{"formula": "Cu(111) without adsorbates", "case": "one impact of a neutral 25 eV Xe atom, perpendicular impact on a slab at 0 K, lateral offsets of 0.71 and 1.90 Å from two uppermost Cu atoms, depth positive below the highest host atom and negative above", "xc": "r2SCAN molecular dynamics", "remark": "one trajectory, not a mean", "projectile KE after 60 fs [eV]": 5.81, "projectile KE after 100.9 fs [eV]": 0.28, "projectile KE after 230.2 fs [eV]": 1.07, "projectile KE after 334.4 fs [eV]": 3.39, "projectile KE after 391.3 fs [eV]": 3.50, "projectile KE after 478.9 fs [eV]": 3.28}
{"formula": "HF-dosed α-quartz SiO₂(0001) (9.7 geminal silanols nm⁻², 2.8 HF nm⁻²)", "case": "one impact of a neutral 25 eV Ar atom, normally incident, aim offset 0.1 Å from the highest Si atom, line passing H (1.6 Å above the top) at 1.57 Å and O (1.6 Å above the top) at 1.78 Å, slab 0 K, depth origin at the host's highest atom, increasing downward, negative above", "xc": "r2SCAN molecular dynamics", "remark": "the total energy wasn't well conserved; one trajectory, not a mean", "projectile KE after 37.1 fs [eV]": 10.23, "projectile KE after 40.1 fs [eV]": 7.07, "projectile KE after 99.8 fs [eV]": 1.19, "projectile KE after 196.9 fs [eV]": 0.82, "projectile KE after 258.3 fs [eV]": 0.82, "projectile KE after 351.9 fs [eV]": 0.79}